Simulation summary

## monoclinic ZrO2 [P21/c], Ca on Zr's site next to Cl on O's site, charge -2, spin 1/2, on the O site with 3 Zr at a mean 2.09 Å, about C1 symmetry, nucleus: Zr with 7 O at 2.07 to 2.29 Å, 3.11 Å from the atom with the most spin
r2SCAN on HSE06 geometries results
remark: hardly checked against measurements for such a metal; the orbital term is left out, and may be large; the isotropic part lacks core polarization; in a test radical the isotropic part was over 25% off the all-electron value
axial hyperfine parameter b of ⁹¹Zr (defined by A∥ = a + 2b): -7.05 MHz